Calculated properties

## bare Ru(0001), ordered monolayer of the thiol C6H5F9S (R-SH → RS* + ½ H2, R = 1H,1H,2H,2H-perfluorohexyl), 3.17 molecules per nm², 2 per cell
rev-vdW-DF2 results
remark: not checked against measurements
reaction energy per molecule (from the uncoated surface and the gas, negative if favourable): -2.61 eV
reaction energy per area (from the uncoated surface and the gas, negative if favourable): -8.3 eV/nm²
work function of the uncoated surface: 5.33 eV

## GaN(0001) with Cl at three quarters of a monolayer relative to the top Ga layer, top Ga atom (originally bonded to 3 N and 2 Cl) carrying 1 dmae (the surface has 1 Cl fewer; dmae = 2-dimethylaminoethoxide), 1.05 nm² surface cell
r²SCAN+rVV10 results
remark: the polar slab has an unscreened field
Bader charge of the Ga atom: 1.73 e
total Bader charge of the ligands: -0.61 e
outward displacement of the Ga atom: 0.04 Å
length of the Ga atom's shortest bond to the surface: 1.96 Å
number of the Ga atom's remaining bonds to the surface: 4

## low-density a-InGaZnO4 model with ρ = 5.24 g·cm⁻³, hydroxyl's O at interstitial H (charge +1)
LAK with a full core hole on r²SCAN geometries results
remark: such values missed their lab check; a learned potential made the glass; some sites aren't minima in HSE06; some sites include a lasting rearrangement of the glass
shift of the onset of the O K-edge absorption (relative to the same atom without the defect, highest of 36 sites): 2.81 eV
scatter (1σ) of the shift of the onset of the O K-edge absorption (over 36 sites): 0.31 eV
shift of the onset of the O K-edge absorption (relative to the same atom without the defect, mean over the 5 sites where it's bonded to 1 Ga and 1 Zn): 1.73 eV
shift of the onset of the O K-edge absorption (relative to the same atom without the defect, mean over the 4 sites where it's bonded to 2 In): 1.88 eV
shift of the onset of the O K-edge absorption (relative to the same atom without the defect, mean over the 6 sites where it's bonded to 2 In and 1 Zn): 2.18 eV
shift of the onset of the O K-edge absorption (relative to the same atom without the defect, mean over the 5 sites where it's bonded to 1 In and 1 Ga): 2.07 eV

## θ-Al2O3 (C2/m), N on O's site next to a vacancy of Al, charge +3, spin 1/2, on the Al site with 4 O at a mean 1.77 Å and the O site with 3 Al at a mean 1.83 Å, about Cs symmetry, nucleus: O with 3 Al at 1.76 to 1.86 Å, 2.99 Å from the atom with the most spin, mean of 2 alike
PBEsol on HSE06 geometries results
isotropic ¹⁷O hyperfine coupling a: -4.81 MHz
axial ¹⁷O hyperfine coupling b (A∥ = a + 2b): -2.08 MHz
quadrupole coupling eQVzz/h of ¹⁷O: 3.34 MHz
net spin on the atom (in its Voronoi cell): 0.011 electrons

## reaction AlH3(N(CH3)3)* → AlH2(N(CH3)3)* + H* on Al/Co-terminated CoAl(110) precovered with 3.3 PF3 per nm², surface cell area 0.91 nm²
harmonic transition-state theory on rev-vdW-DF2 results
remark: this method missed its lab check on clean surfaces' barriers; may be too fast, as any rise to the separated fragments isn't counted
log10 of the forward rate constant in s⁻¹ (200 °C): 13.0
log10 of the forward rate constant in s⁻¹ (300 °C): 13.1
log10 of the forward rate constant in s⁻¹ (400 °C): 13.1
log10 of the reaction probability per collision from the gas (300 °C, if the layer doesn't block it): 0.0

## amorphous In-Ga-Zn oxide (In:Ga:Zn = 1:4:1), O atom (bonded to 2 In and 1 Ga at 1.91 to 2.16 Å), defect-free, quenched sample 4
HSE06 on r²SCAN geometries results
remark: such values missed their lab check; a learned potential made the glass
quadrupole coupling C_Q of ¹⁷O: 3.81 MHz

## W2C (P-31m), dissolved Re, rich limits set by the pure elements or spontaneous vacancies, ignoring other compounds
r²SCAN results
remark: not checked against measurements
equilibrium activation energy of diffusion as an interstitial, from its most stable site (W-rich): 6.25 eV
equilibrium activation energy of diffusion as an interstitial, from its most stable site (C-rich): 6.29 eV

## In-Zn-O in the amorphous phase (In:Zn at. ratio 1:1), O atom (bonded to 1 In and 2 Zn; to 2 In and 2 Zn without the defect; 3.00 Å from the defect) at an O vacancy (charge +2; the missing O was bonded to 1 In and 2 Zn; nearest metals Zn at 2.0 Å, Zn at 2.1 Å, In at 2.2 Å, Zn at 3.4 Å and Zn at 3.6 Å)
r²SCAN results
remark: such values missed their lab check; a learned potential made the glass
quadrupole coupling C_Q of ¹⁷O: 4.03 MHz
field-gradient asymmetry η: 0.38

## a-As2Se3, one N2 molecule, at the minimum-energy site of one simulation cell, centre 2.93 Å from the closest atom of the guest-free glass, closest contact N···Se = 3.33 Å
r²SCAN+rVV10 results
remark: not checked against measurements; a learned potential made the glass
solution energy (from the free gas, negative if bound): -0.16 eV
zero-point correction to the solution energy: 0.02 eV

## Mo(110) covered by half a monolayer of O in 3-fold hollow sites with (2×1) periodicity, band of the symmetric Mo-O stretch of O bonded to three Mo (8 modes per cell), cell area 1.1 nm²
r²SCAN+rVV10 results
remark: not checked against measurements
infrared intensity (per cell, field normal to the surface): 41 km/mol

## aqueous [La(H3SiO4)(OH)(H2O)6]⁺, square antiprismatic, singlet, ligand bound by 1 O, protonated at O ×3; ligand, in any protonation state: silicate
B3LYP-D4/C-PCM with no outer waters results
highest harmonic wavenumber: 3841 cm-1

## N diffusion along the Σ5(210)[001] symmetric tilt GB in bcc W
RPBE results
remark: the same calculation in r2SCAN missed its lab check
migration barrier of the interstitial N (along [001]): 0.92 eV
migration barrier of the interstitial N (along [1-20]): 1.84 eV

## Ga-Zn-O in the amorphous phase (Ga:Zn at. ratio 5:1), Ga atom (bonded to 5 O at 1.91 to 1.98 Å), defect-free, melt-quenched sample 7
HSE06 on r²SCAN geometries results
remark: such values missed their lab check; a learned potential made the glass
quadrupole coupling C_Q of ⁷¹Ga: 21.4 MHz

## intermetallic Ni2Al3 (#164), vacancy-assisted Rh migration, on the Ni sublattice, in a pair with one Ni vacancy
r²SCAN results
remark: this method missed its lab check
activation energy of diffusion at a fixed vacancy concentration: 2.69 eV

## silanol-terminated SiO2(101) in the α-cristobalite structure, αOH = 4.9 OH/nm² (single silanols only), reaction O-SbCl2* + H2O → O-SbCl(OH)* + HCl (co-reactant's ligand exchange; following O-H* + SbCl3 → O-SbCl2* + HCl; the grafted Sb is bonded to one O of the surface), 1.63 nm² surface cell
ωB97M-V//r²SCAN+rVV10 with a CCSD(T) cluster correction results
remark: r2SCAN+rVV10 missed its lab check on barriers; a barrierless path may exist; the products lie above the transition state; the saddle covers only part of the step
activation barrier (from the adsorbed state): 0.84 eV
transition-state energy (relative to the separated reactants): 0.14 eV
overall barrier (largest rise from any state to a later one, desorption included): 1.13 eV

## isolated Al adatom at the B-type step (triangular microfacet) on Pt(111)
transition-state theory on r²SCAN+rVV10 with PBEsol's prefactor results
remark: this method missed its lab check on barriers; the slab's magnetism may be an artefact
rate per path of descending the step by a hop (25 °C): 370000 s⁻¹
rate per path of descending the step by a hop (100 °C): 9.7e+06 s⁻¹
rate per path of descending the step by a hop (250 °C): 4e+08 s⁻¹
rate per path of descending the step by a hop (400 °C): 3.2e+09 s⁻¹

## bare β-Ga2O3(010), surface O atom (bonded to 2 Ga, and to Mo of the adsorbate; 0.2 Å below the adsorbate-free surface's top heavy atom) beside reacted MoF6 (split into F4Mo (on Ga and O) and 2 × F (on Ga)), coverage 0.73 per nm²
r²SCAN ΔSCF on r²SCAN+rVV10 geometries results
remark: its lab check passed, but had no case like this; the surface is metastable, as it has a lower form; other products may be lower
initial-state part of the O 1s shift (relative to the substrate's own line): 1.81 eV

## step AlH(CH3)2Cl* + Cu* -> AlH(CH3)Cl* + Cu(CH3)* over Al/Cu-terminated θ CuAl2(101)
harmonic transition-state theory on optB88-vdW//rev-vdW-DF2 results
remark: the same calculation in rev-vdW-DF2 missed its lab check on barriers; a bond is so stretched that an adsorbate may be little more than its pieces; the saddle is only one stage's, and another may be higher; the barrier may be far too high, as the path may not begin at the reactant's lowest pose; DFT didn't follow the whole path
log10 of the forward rate constant in s⁻¹ (200 °C, per site at unit coverages): 2.8
log10 of the forward rate constant in s⁻¹ (300 °C, per site at unit coverages): 4.5
log10 of the forward rate constant in s⁻¹ (400 °C, per site at unit coverages): 5.6

## Rh (#225), substitutional-interstitial Cu-C pair (Cu on the Rh site), 108-site cell, d_pair = 4.27 Å, 1 host neighbor in common, CN(C–Rh) = 6
r²SCAN results
change in the relaxation volume on pairing: -0.1 Å³
largest displacement of a host atom: 0.12 Å
Bader charge of Cu: 0.23 e
shortest Cu-Rh distance: 2.62 Å
displacement of Cu off the lattice site: 0.03 Å
Bader charge of C: -0.55 e

## ScF3 (100) facet at its site of sixfold coordination, top Sc atom (originally bonded to 6 F) carrying 3 Br (the surface has 3 F fewer), 1.62 nm² surface cell
r²SCAN+rVV10 results
remark: a state may be metastable
Bader charge of the Sc atom: 2.13 e
total Bader charge of the ligands: -2.03 e
outward displacement of the Sc atom: -0.20 Å
length of the Sc atom's shortest bond to the surface: 1.99 Å
number of the Sc atom's remaining bonds to the surface: 3

## intermetallic ScAl (#221), vacancy-assisted Au migration, on the Al sublattice, in a pair with one Al vacancy
PBEsol on r²SCAN geometries results
remark: the same calculation in r2SCAN missed its lab check; the whole cell distorts, so it may depend on the cell's size; an upper bound
activation energy of diffusion at a fixed vacancy concentration: 2.42 eV

## gaseous CF3CH=CHCF3, name: (E)-1,1,1,4,4,4-hexafluoro-2-butene
G0W0@ωB97X-D3(BJ)//ωB97X-D3(BJ) results
binding energy of occupied level 7 (counted from the highest, with levels of like energy grouped): 16.3 eV
binding energy of occupied level 8 (counted from the highest, with levels of like energy grouped): 17.3 eV
binding energy of occupied level 9 (counted from the highest, with levels of like energy grouped): 19.3 eV
binding energy of occupied level 10 (counted from the highest, with levels of like energy grouped): 19.6 eV

## V_O–H pair near the SiO2/GaN heterointerface on the polar faces, 2.5 Å deep in a-SiO2 on Ga-face GaN (0001), interface 1
TASK results
remark: one site in one model; one charge is only metastable; the passivant doesn't stay bonded at the defect; the same calculation in HSE06 missed its lab check
transition level above valence band of GaN (+2/+1): -0.03 eV

## gaseous TeMe(NCO), name: (isocyanato)(methyl)tellurium
binary-encounter-Bethe (BEB) theory on G0W0 levels//ωB97X-D3(BJ) results
remark: not checked against measurements
electron energy at the peak of the ionization cross section: 72 eV